At the HISS level, a Mo atom occupying an In lattice site (Mo_In) (11-fold site) in Pd2In3 [P-3m1] (1 in 18) shows a density of states N(E) averaged over approximately EF ± 0.4 eV of 0.270 states/eV per atom, a spin polarisation of the electronic states near the Fermi level of 2.47 %, a net μ_spin per cell of 3.339 μB and a largest on-site spin moment of 3.013 μB.
According to HSE06+D3(BJ), 6R-tantalum diselenide has a density of states N(E) averaged over approximately EF ± 0.4 eV of 0.433 states/eV per atom.
At the HSE06 level, a Ni atom occupying a Li lattice site (Ni_Li) in Li2MgIn [Fm-3m] (1 in 16) shows a density of states N(E) averaged over approximately EF ± 0.4 eV of 0.263 states/eV per atom.
At the GGA-PBEsol level, a neutral H interstitial (H_i) in SnSi5 [P3m1] (36-atom cell) shows a density of states N(E) averaged over approximately EF ± 0.4 eV of 0.190 states/eV per atom.
At the rev-vdW-DF2 level, HfZrCN [P4mm] shows a density of states N(E) averaged over approximately EF ± 0.4 eV of 0.238 states/eV per atom.
At the HSE06 level, MoAl12 [Im-3] shows a density of states N(E) averaged over approximately EF ± 0.4 eV of 0.249 states/eV per atom.
At the r²SCAN level, a neutral vacant B site (Va_B) (site 3 of 3) in Ta2NbMoB4 [Amm2] (24-atom cell) shows a density of states N(E) averaged over approximately EF ± 0.4 eV of 0.258 states/eV per atom.
At the SOGGA11 level, an Ag atom occupying a Pt lattice site (Ag_Pt) (4-fold site) in Sr2RuPt3Ge4 [P-4m2] (1 in 9) shows a density of states N(E) averaged over approximately EF ± 0.4 eV of 0.462 states/eV per atom.
According to r²SCAN, a C atom occupying an O lattice site (C_O) (site 3 of 4) in La4Al3O10 [I4/mmm] (10% C) has a density of states N(E) averaged over approximately EF ± 0.4 eV of 0.157 states/eV per atom.
According to LDA, VPd4Cu3 [Pmma] has a density of states N(E) averaged over approximately EF ± 0.4 eV of 0.786 states/eV per atom.
At the r2SCAN+SOC level, an Y atom occupying a Sc lattice site (Y_Sc) (15-fold site) in Sc5Si3 [P63/mcm] (1 in 30) shows a density of states N(E) averaged over approximately EF ± 0.4 eV of 0.606 states/eV per atom.
According to OFR2, TaNbSi3C5 [P3m1] has a density of states N(E) averaged over approximately EF ± 0.4 eV of 0.327 states/eV per atom.
At the TM level, iron(III) oxide (Fe2O3) [R-3c] shows a density of states N(E) averaged over approximately EF ± 0.4 eV of 0.421 states/eV per atom, a spin polarisation of the electronic states near the Fermi level of -92.92 % and a largest on-site spin moment of 0.948 μB. In the lab, Fe2O3 (α, corundum, R-3c) shows an ordered moment of 5 μB (for Fe).
According to TM, Zr4InC2Se [P-6m2] has a density of states N(E) averaged over approximately EF ± 0.4 eV of 0.255 states/eV per atom.
According to GGA-PBEsol, a Ta atom occupying a Ti lattice site (Ta_Ti) in ZrTiMoCu [F-43m] (1 in 8) has a density of states N(E) averaged over approximately EF ± 0.4 eV of 0.781 states/eV per atom.
According to HSEsol, a neutral vacant W site (Va_W) (next to 2 Ti and 6 W) in Ti3W5 [C2/m] (24-atom cell) has a density of states N(E) averaged over approximately EF ± 0.4 eV of 0.740 states/eV per atom.
At the HSEsol level, a P atom occupying a Se lattice site (P_Se) (next to 4 Ca and 2 Y) in Ca4YSe5 [I4/m] (1 in 15) shows a density of states N(E) averaged over approximately EF ± 0.4 eV of 0.170 states/eV per atom.
At the r²SCAN level, α-Ti [P63/mmc] shows a density of states N(E) averaged over approximately EF ± 0.4 eV of 1.170 states/eV per atom.
At the HSE06 level, a neutral vacant Ge site (Va_Ge) (5-fold site) in La2Zn4SnGe3 [P-4m2] (30-atom cell) shows a density of states N(E) averaged over approximately EF ± 0.4 eV of 0.234 states/eV per atom.
According to HSEsol, a neutral Xe interstitial in BaCa6Mg2 [P4/mmm] (36-atom cell) has a density of states N(E) averaged over approximately EF ± 0.4 eV of 0.892 states/eV per atom.
According to vdW-DF-cx, a neutral Al-on-Au antisite defect (Al_Au) (9-fold site) in Sr2Au2Al [C2/m] (30-atom cell) has a density of states N(E) averaged over approximately EF ± 0.4 eV of 0.619 states/eV per atom.
At the HSE06 level, a neutral vacant Al site (Va_Al) in CaCuZnAl [R3m] (32-atom cell) shows a density of states N(E) averaged over approximately EF ± 0.4 eV of 0.351 states/eV per atom.
At the GGA-PBEsol level, a neutral vacant Si site (Va_Si) (site 4 of 10) in SnGe3Si10 [R3m] (42-atom cell) shows a density of states N(E) averaged over approximately EF ± 0.4 eV of 0.162 states/eV per atom.
At the WC level, Ru7Rh2Pt5 [P3m1] shows a density of states N(E) averaged over approximately EF ± 0.4 eV of 1.205 states/eV per atom.
According to vdW-DF2, a neutral vacant Ru site (Va_Ru) in RuIrO4 [I41md] (24-atom cell) has a density of states N(E) averaged over approximately EF ± 0.4 eV of 0.556 states/eV per atom.
According to r²SCAN, a Mo atom occupying an Al lattice site (Mo_Al) in cubic titanium trialuminide (1 in 24) has a density of states N(E) averaged over approximately EF ± 0.4 eV of 0.470 states/eV per atom.
According to r2SCAN+rVV10, Zn substituting for Ni in Cr3Ni [Pm-3n] (1 in 8) has a density of states N(E) averaged over approximately EF ± 0.4 eV of 1.251 states/eV per atom.
At the r2SCAN+SOC level, BaPd6Sb4 [P-6m2] shows a density of states N(E) averaged over approximately EF ± 0.4 eV of 0.464 states/eV per atom.
According to GGA-PBEsol, a Pd atom occupying a Cu lattice site (Pd_Cu) in Sc4Rh2AuCu [R-3m] (1 in 4) has a density of states N(E) averaged over approximately EF ± 0.4 eV of 0.631 states/eV per atom.
According to HSE06, a C atom occupying a B lattice site (C_B) in Hf4In2BN [P-3m1] (1 in 4) has a density of states N(E) averaged over approximately EF ± 0.4 eV of 0.277 states/eV per atom.
According to GGA-PBEsol, Ta6Nb5 [C2/m] has a density of states N(E) averaged over approximately EF ± 0.4 eV of 1.344 states/eV per atom.
According to MVS, In5As3Sb2 [C2/m] has a density of states N(E) averaged over approximately EF ± 0.4 eV of 0.442 states/eV per atom.